Computed values

Calculations on Al6 Au1 Ba2 Si4 (R3̄m) with r2SCAN yield a unscreened plasma energy of free electrons of 2.25 eV, a least unscreened plasma energy over polarisations of 1.53 eV, a lowest plasmon of 12.58 eV, a sunlight absorbed by an opaque piece of 57 %, a daylight through a 10 nm film of 29 % and a width of hyperbolic range of 0.00 eV.

Calculations on As2 Mg1 Pd6 (C2/m) with r2SCAN yield a unscreened plasma energy of free electrons of 4.29 eV, a least unscreened plasma energy over polarisations of 3.41 eV, a plasmonic quality −ε1/ε2 at 633 nm of 0.31, a sunlight absorbed by an opaque piece of 39 %, a daylight through a 10 nm film of 34 % and a width of hyperbolic range of 0.00 eV.

Calculations on Fe3Sn (Pm-3m) with r2SCAN yield a unscreened plasma energy of free electrons of 5.79 eV, a lowest plasmon of 16.72 eV, a plasmonic quality −ε1/ε2 at 633 nm of 0.57, a sunlight absorbed by an opaque piece of 36 %, a daylight through a 10 nm film of 30 % and a mean interband ε2 from 800 to 2500 nm of 29.

Calculations on Al1 Au2 Cu1 (C2/m) with r2SCAN yield a unscreened plasma energy of free electrons of 8.03 eV, a least unscreened plasma energy over polarisations of 7.63 eV, a plasmonic quality −ε1/ε2 at 633 nm of 0.87, a sunlight absorbed by an opaque piece of 25 %, a daylight through a 10 nm film of 33 % and a width of hyperbolic range of 0.00 eV.

With r2SCAN, we obtain for ThCr2Si2-type PrCo₂P₂ a unscreened plasma energy of free electrons of 4.42 eV, a least unscreened plasma energy over polarisations of 4.26 eV, a lowest plasmon of 17.42 eV, a sunlight absorbed by an opaque piece of 47 %, a daylight through a 10 nm film of 36 % and a width of hyperbolic range of 0.00 eV.

With r2SCAN, we obtain for In1 Ni4 Y4 (C2/m) a unscreened plasma energy of free electrons of 3.18 eV, a least unscreened plasma energy over polarisations of 2.44 eV, a lowest plasmon of 13.21 eV, a plasmonic quality −ε1/ε2 at 633 nm of 0.29, a sunlight absorbed by an opaque piece of 38 % and a daylight through a 10 nm film of 26 %.

Calculations on CaAg2Au4Ge (R-3m) with r2SCAN yield a unscreened plasma energy of free electrons of 5.32 eV, a least unscreened plasma energy over polarisations of 5.13 eV, a lowest plasmon of 11.21 eV, a plasmonic quality −ε1/ε2 at 633 nm of 0.71, a sunlight absorbed by an opaque piece of 30 % and a daylight through a 10 nm film of 21 %.

With r2SCAN, we obtain for Co1 Fe1 Ni6 (P4/mmm) a unscreened plasma energy of free electrons of 6.62 eV, a least unscreened plasma energy over polarisations of 6.56 eV, a lowest plasmon of 11.56 eV, a plasmonic quality −ε1/ε2 at 633 nm of 0.48, a sunlight absorbed by an opaque piece of 29 % and a daylight through a 10 nm film of 17 %.

Calculations on Pd3 Sb1 Zn1 (P2₁/m) with r2SCAN yield a unscreened plasma energy of free electrons of 5.45 eV, a least unscreened plasma energy over polarisations of 4.20 eV, a lowest plasmon of 13.85 eV, a plasmonic quality −ε1/ε2 at 633 nm of 0.22, a sunlight absorbed by an opaque piece of 38 % and a daylight through a 10 nm film of 32 %.

Calculations on In6 La1 Y2 (P6/mmm) with r2SCAN yield a unscreened plasma energy of free electrons of 4.10 eV, a least unscreened plasma energy over polarisations of 3.65 eV, a lowest plasmon of 12.63 eV, a plasmonic quality −ε1/ε2 at 633 nm of 0.12, a sunlight absorbed by an opaque piece of 39 % and a daylight through a 10 nm film of 20 %.

Calculations on Ag4 Sb2 Sr1 (R3̄m) with r2SCAN yield a unscreened plasma energy of free electrons of 2.22 eV, a least unscreened plasma energy over polarisations of 2.07 eV, a lowest plasmon of 11.39 eV, a sunlight absorbed by an opaque piece of 56 %, a daylight through a 10 nm film of 21 % and a width of hyperbolic range of 0.00 eV.

Calculations on Au4 Ga1 Sr1 (Cmcm) with r2SCAN yield a unscreened plasma energy of free electrons of 5.05 eV, a least unscreened plasma energy over polarisations of 4.17 eV, a lowest plasmon of 11.44 eV, a plasmonic quality −ε1/ε2 at 633 nm of 1.0, a sunlight absorbed by an opaque piece of 27 % and a daylight through a 10 nm film of 29 %.

Calculations on Ag1 Al1 La1 Mg1 (F4̄3m) with r2SCAN yield a unscreened plasma energy of free electrons of 4.68 eV, a lowest plasmon of 12.14 eV, an interband onset of 0.32 eV, a sunlight absorbed by an opaque piece of 42 %, a daylight through a 10 nm film of 19 % and a mean interband ε2 from 800 to 2500 nm of 18.

With r2SCAN, we obtain for Sc4IrPd2Ag (R-3m) a unscreened plasma energy of free electrons of 4.79 eV, a least unscreened plasma energy over polarisations of 4.66 eV, a lowest plasmon of 11.22 eV, a plasmonic quality −ε1/ε2 at 633 nm of 0.36, a sunlight absorbed by an opaque piece of 40 % and a daylight through a 10 nm film of 43 %.

Calculations on Ga3 Rh1 Y3 (C2/m) with r2SCAN yield a unscreened plasma energy of free electrons of 2.33 eV, a least unscreened plasma energy over polarisations of 1.52 eV, a lowest plasmon of 13.80 eV, a plasmonic quality −ε1/ε2 at 633 nm of 0.04, a sunlight absorbed by an opaque piece of 47 % and a daylight through a 10 nm film of 32 %.

Calculations on Nb1 Pd2 Ti1 (P4/mmm) with r2SCAN yield a unscreened plasma energy of free electrons of 5.32 eV, a least unscreened plasma energy over polarisations of 4.51 eV, a lowest plasmon of 11.53 eV, a plasmonic quality −ε1/ε2 at 633 nm of 0.64, a sunlight absorbed by an opaque piece of 34 % and a daylight through a 10 nm film of 29 %.

With r2SCAN, we obtain for Ca2LaSc (P4mm) a unscreened plasma energy of free electrons of 1.85 eV, a lowest plasmon of 9.64 eV, a plasmonic quality −ε1/ε2 at 633 nm of 0.76, a sunlight absorbed by an opaque piece of 34 %, a daylight through a 10 nm film of 38 % and a width of hyperbolic range of 0.00 eV.

Calculations on La2Rh2Ga (Immm) with r2SCAN yield a unscreened plasma energy of free electrons of 3.73 eV, a least unscreened plasma energy over polarisations of 2.93 eV, a lowest plasmon of 12.00 eV, a sunlight absorbed by an opaque piece of 44 %, a daylight through a 10 nm film of 28 % and a width of hyperbolic range of 0.00 eV.

Calculations on Ba1 Ge2 Ir3 (P6/mmm) with r2SCAN yield a unscreened plasma energy of free electrons of 5.10 eV, a least unscreened plasma energy over polarisations of 2.91 eV, a lowest plasmon of 12.26 eV, a plasmonic quality −ε1/ε2 at 633 nm of 0.09, a sunlight absorbed by an opaque piece of 38 % and a daylight through a 10 nm film of 29 %.

With r2SCAN, we obtain for C1 Co1 Pd1 Sc2 (P4/mmm) a unscreened plasma energy of free electrons of 3.74 eV, a least unscreened plasma energy over polarisations of 3.49 eV, a lowest plasmon of 8.89 eV, a sunlight absorbed by an opaque piece of 47 %, a daylight through a 10 nm film of 32 % and a width of hyperbolic range of 0.00 eV.

With r2SCAN, we obtain for Mg1 Pt5 Sc1 Si2 (P4/mmm) a unscreened plasma energy of free electrons of 3.45 eV, a least unscreened plasma energy over polarisations of 3.30 eV, a lowest plasmon of 17.42 eV, a plasmonic quality −ε1/ε2 at 633 nm of 0.52, a sunlight absorbed by an opaque piece of 37 % and a daylight through a 10 nm film of 22 %.

Calculations on Ba2Cu5Al5 (Amm2) with r2SCAN yield a unscreened plasma energy of free electrons of 2.78 eV, a least unscreened plasma energy over polarisations of 2.56 eV, a lowest plasmon of 11.37 eV, a plasmonic quality −ε1/ε2 at 633 nm of 0.14, a sunlight absorbed by an opaque piece of 41 % and a daylight through a 10 nm film of 21 %.

With r2SCAN, we obtain for Bi2 Ca1 Pd7 (I4/mmm) a unscreened plasma energy of free electrons of 4.02 eV, a least unscreened plasma energy over polarisations of 3.85 eV, a lowest plasmon of 9.11 eV, a plasmonic quality −ε1/ε2 at 633 nm of 0.09, a sunlight absorbed by an opaque piece of 40 % and a daylight through a 10 nm film of 23 %.

With r2SCAN, we obtain for Al3 Nb3 Ni1 Si2 (P6̄2m) a unscreened plasma energy of free electrons of 1.79 eV, a least unscreened plasma energy over polarisations of 1.59 eV, a lowest plasmon of 19.28 eV, a plasmonic quality −ε1/ε2 at 633 nm of 0.44, a sunlight absorbed by an opaque piece of 43 % and a daylight through a 10 nm film of 30 %.